{"compound": "monoclinic Co₄La₂Ba₂O₁₁", "space_group": "P2/m", "method": "r2SCAN+U", "bulk modulus [GPa]": 139}
{"compound": "orthorhombic SnY₄S₂", "space_group": "Cmcm", "method": "r2SCAN+rVV10", "bulk modulus [GPa]": 80}
{"compound": "tetragonal SnAu₉Ag₂", "space_group": "P4/mmm", "method": "r²SCAN", "bulk modulus [GPa]": 129}
{"compound": "trigonal IrInScO₆", "space_group": "P3̄1c", "method": "r²SCAN", "bulk modulus [GPa]": 167}
{"compound": "orthorhombic ordered Hf₀.₂₅Zr₀.₇₅Co", "space_group": "Pmmm", "method": "r²SCAN", "bulk modulus [GPa]": 137}
{"compound": "tetragonal ordered Cu₃Ta₀.₅Nb₀.₅S₄", "space_group": "P4̄m2", "method": "r²SCAN", "bulk modulus [GPa]": 43}
{"compound": "rhombohedral Au₆SrGe", "space_group": "R3̄m", "method": "r²SCAN", "bulk modulus [GPa]": 92}
{"compound": "trigonal Zn₈Sc₃Y", "space_group": "P3m1", "method": "r²SCAN", "bulk modulus [GPa]": 87}
{"compound": "hexagonal In₄Ir₂La₃", "space_group": "P6̄", "method": "r²SCAN", "bulk modulus [GPa]": 82}
{"compound": "HfW2Mn9", "space_group": "R-3m", "method": "r²SCAN", "bulk modulus [GPa]": 104}
{"compound": "BaMgAg2Au", "space_group": "Imm2", "method": "r²SCAN", "bulk modulus [GPa]": 51}
{"compound": "tetragonal AlCu₂Ti₃", "space_group": "P4/mmm", "method": "r²SCAN", "bulk modulus [GPa]": 128}
{"compound": "hexagonal Hf₄C₂BiSe", "space_group": "P6̄m2", "method": "r²SCAN", "bulk modulus [GPa]": 150}
{"compound": "monoclinic PdNi₃Y₄", "space_group": "Pm", "method": "r²SCAN", "bulk modulus [GPa]": 80}
{"compound": "orthorhombic Co₇Ti₂", "space_group": "Fmmm", "method": "r²SCAN", "bulk modulus [GPa]": 179}
{"compound": "Ag2Mo2O5(SeO3)2", "space_group": "C2/c", "method": "r²SCAN", "bulk modulus [GPa]": 52}
{"compound": "Ni₇Nb₆ mu phase", "method": "r²SCAN", "bulk modulus [GPa]": 211}
{"compound": "Ba2ErNbO6", "space_group": "Fm-3m", "method": "r²SCAN", "bulk modulus [GPa]": 154}
{"compound": "tetragonal strontium cobalt vanadate", "space_group": "I4₁cd", "method": "r2SCAN+U", "bulk modulus [GPa]": 94}
{"compound": "monoclinic In₃AsSe₃", "space_group": "Cm", "method": "r2SCAN+rVV10", "bulk modulus [GPa]": 33}
{"compound": "hexagonal Pt₃Rh₃V₂", "space_group": "P6̄m2", "method": "r²SCAN", "bulk modulus [GPa]": 264}
{"compound": "tetragonal AlCo₈", "space_group": "I4/mmm", "method": "r²SCAN", "bulk modulus [GPa]": 197}
{"compound": "tetragonal Sc₂La₂SrO₇", "space_group": "I4/mmm", "method": "r²SCAN", "bulk modulus [GPa]": 148}
{"compound": "orthorhombic AuAsTe", "space_group": "Pca2₁", "method": "r2SCAN+rVV10", "bulk modulus [GPa]": 40}